Calculated properties

Formula	Space group	Case	Theory	Result
monoclinic Sn2IrCa8	#12	Mössbauer signal from 193Ir nuclei	r²SCAN	isomer shift against Ir metal (Ir) 1.65 mm/s
orthorhombic IrInBa4O8	#65	Mössbauer signal from 193Ir nuclei	r²SCAN	isomer shift against Ir metal (Ir) -0.14 mm/s
orthorhombic IrRu	#59	Mössbauer signal from 193Ir nuclei	r²SCAN	isomer shift against Ir metal (Ir) 0.54 mm/s
cubic IrHfBa2O6	#225	Mössbauer signal from 193Ir nuclei	r²SCAN	isomer shift against Ir metal (Ir) -1.22 mm/s; quadrupole splitting (Ir) 0.00 mm/s
monoclinic IrY6Se5	#12	Mössbauer signal from 193Ir nuclei	r²SCAN	isomer shift against Ir metal (Ir) 3.34 mm/s
tetragonal GaIr2TiLa	#119	Mössbauer signal from 193Ir nuclei	r²SCAN	isomer shift against Ir metal (Ir) 1.95 mm/s
tetragonal InIr2Sr2Si	#99	Mössbauer signal from 193Ir nuclei	r²SCAN	isomer shift against Ir metal (Ir) -0.28 mm/s
tetragonal Ir2RuW3	#123	Mössbauer signal from 193Ir nuclei	r²SCAN	isomer shift against Ir metal (Ir) 0.76 mm/s
tetragonal Ga2PdIrLa	#129	Mössbauer signal from 193Ir nuclei	r²SCAN	isomer shift against Ir metal (Ir) 0.91 mm/s
tetragonal AuIrHf	#107	Mössbauer signal from 193Ir nuclei	r²SCAN	isomer shift against Ir metal (Ir) 0.33 mm/s
orthorhombic Bi2IrSc5	#62	Mössbauer signal from 193Ir nuclei	r²SCAN	isomer shift against Ir metal (Ir) 3.00 mm/s
tetragonal IrYLa2Ca	#123	Mössbauer signal from 193Ir nuclei	r²SCAN	isomer shift against Ir metal (Ir) 3.87 mm/s